Simulation summary

PBE0-D3(BJ)//ωB97X-D3(BJ) gives the gas-phase dissociation BCl(NMe2)2 → B(NMe2)2 + Cl (remark: not checked against measurements) a dissociation energy at 0 K of 5.13 eV. scalar-relativistic r2SCAN gives the magnesium–molybdenum neutral-atom pair in isolation (projectile: Mg, target: Mo at rest, energy: lab frame, scattering: classical, potential: repulsive part, state: lowest found) (remark: not checked against measurements) a nuclear stopping cross-section Sn(E) at E = 125 eV of 149 eV Å², a nuclear stopping cross-section Sn(E) at E = 376 eV of 252 eV Å², a nuclear stopping cross-section Sn(E) at E = 1253 eV of 406 eV Å² and a nuclear stopping cross-section Sn(E) at E = 3760 eV of 575 eV Å². rev-vdW-DF2 on r2SCAN+rVV10 geometries predicts that the reaction Hf-O + H2 → Hf-H + H-O of one molecule with one Hf-O bond in amorphous HfO2 (at one 2.17 Å bond picked as typical, with the attacked Hf bonded to 7 O, and the leaving O to 4 Hf at angles of 101°, 106° and 130° to the bond) (remark: the same calculation in r2SCAN+rVV10 missed its lab check on reaction energies; a learned potential made the glass; other bonds change too; the search is unsure in glasses with a metal; the attacked bond doesn't fully break) has a ΔE_rxn (vs. free molecule + empty glass, negative = favourable) of 2.11 eV. DFT-PBEsol predicts that wurtzite AlN with 4.17% Ca on the cation sublattice and 4.17% O on the anion sublattice (stress-free, Al46Ca2N46O2 SQS supercell, one configuration, monodomain) (remark: the same calculation in r2SCAN+rVV10 missed its lab check) has a d33 piezoelectric coefficient of 7.3 pm/V, a d31 piezoelectric coefficient of -3.0 pm/V, a d15 piezoelectric coefficient of -3.5 pm/V and a d33,f with in-plane substrate clamping, along c of 5.26 pm/V. DFT-r2SCAN gives an O atom (bonded to 3 Ga; 2.79 Å from the defect) at an O vacancy holding one H (charge +1; as H on metal; the missing O was bonded to 1 In and 2 Ga; nearest metals Ga at 1.8 Å, In at 2.1 Å, Ga at 2.8 Å, Ga at 3.2 Å and Ga at 3.2 Å) in amorphous InGaZnO_x (In/Ga/Zn molar ratio 1/3/2) (remark: such values missed their lab check; a learned potential made the glass) a ¹⁷O quadrupolar coupling constant C_Q of 5.14 MHz and an asymmetry ηQ of the quadrupole coupling tensor of 0.16. ωB97M-V/SMD//B3LYP-D4 with no outer waters gives aqueous [Ge(OH)3(H2O)2]⁺ (trigonal bipyramidal, singlet) an intrinsic atomic orbital (IAO) charge of the Ge atom of 1.78 e, an average IAO charge per hydroxide ligand of -0.44 e, a ⟨q_IAO⟩ of the H₂O ligands of 0.26 e and an IAO charge on the most positive H of 0.460 e. r2SCAN+rVV10 predicts that the reaction EtOH → OEt* + H* (by O-H scission; EtOH = ethanol) on bare (110) face of molybdenum (1.12 nm² of surface per supercell) (remark: not checked against measurements) has a final-state energy with products adsorbed, relative to reactants at infinite separation of -2.75 eV. TASK on r2SCAN geometries gives the (110) antiphase boundary in Ga1 Sb1 [F-43m, no. 216] (2% in-plane biaxial tension (strain), periodic images 30 Å apart) (remark: not checked against measurements) a theoretical bandgap narrowing of 0.152 eV, a ΔEv relative to the perfect crystal of 0.148 eV and a CBM shift relative to the perfect crystal of -0.004 eV. RPBE predicts that a regular Al-O bond near the interface of Al2O3 on Al0.25Ga0.75N(0001) (1.6 Å into the amorphous Al2O3 from interface 1, the Ga face, (0001), of Al0.25Ga0.75N against Al2O3, total charge 0, reaction: Al-O + H2 → Al-H + H-O) (remark: one path at one site in one model; not checked against measurements) has an initial-state energy on the reaction path, measured from the bare neutral site and isolated H2 of 2.17 eV and a transition-state energy relative to the isolated neutral site and gas-phase H2 of 2.66 eV. PBE0-D3(BJ)/SMD//B3LYP-D4 predicts that acid hydrolysis of the Si–O bond in the SiO2 cluster model Si(OH)3-OSi(OH)F2 by aqueous H3O⁺ (with 3 extra explicit water molecules and 1 M etchant, via an associative route) (remark: this method missed its lab check; probably too high, as the hydronium must stay beside the bond) has a relative Gibbs energy of the pre-reactive complex (25 °C, separated reactants as zero) of 17.0 kJ/mol, a ΔG of the first intermediate (adduct) vs. separated reactants at 25 °C of 66.0 kJ/mol, a ΔG(IM2) relative to isolated reactants (adduct, T = 25 °C) of 87.6 kJ/mol and a product-complex free energy at 25 °C, referenced to the free reactants of 35.9 kJ/mol. rev-vdW-DF2 gives the reaction Ru(C6H6)(chd)* → Ru(cyclo[CCHCHCHCHCH])(chd)* + H* on Ru(0001) precovered with 5.0 O per nm² (1.59 nm² cell, chd: 1,3-cyclohexadiene) a carbon-hydrogen distance in the activated complex (bond being broken) of 1.56 angstrom, a magnitude of the TS imaginary frequency with the slab atoms held fixed of 818 cm-1, a transition-state net Bader charge of the adsorbate of 0.05 e and a ZPE correction to the forward barrier of -0.16 eV. a collision-limit estimate on ωB97M-V//PBE0-D3(BJ) predicts that the gas-phase reaction AlMe2(OSiH3) → AlMe(OSiH3) + Me (remark: not checked against measurements) has a log10 of an upper bound on the high-pressure rate constant in s⁻¹ at 200 °C of -22.5, a log10 of an upper bound on the high-pressure rate constant in s⁻¹ at 300 °C of -15.6 and a log10 of an upper bound on the high-pressure rate constant in s⁻¹ at 400 °C of -10.7.